PBE+D3(BJ) predicts that Ga4TeSe2S (space group #156) has a lattice constant a of 3.818 Å and a lattice constant c of 31.73 Å.
r²SCAN gives substitutional Ti on the In site (next to 4 Sb) in In2Al2AsSb3 (space group #25) (25% Ti) a lattice constant a of 4.337 Å, a lattice constant b of 4.370 Å, a lattice constant c of 12.72 Å, a mean distance from the doped site to its 4 nearest neighbours of 2.734 Å and a change in volume per atom of -1.042 %.
r²SCAN predicts that TaWO4 (space group #65) has a lattice constant a of 7.024 Å, a lattice constant b of 7.069 Å and a lattice constant c of 2.765 Å.
PBE+D3(BJ) predicts that TaWSe4 (space group #187) has a lattice constant a of 3.363 Å and a lattice constant c of 12.55 Å.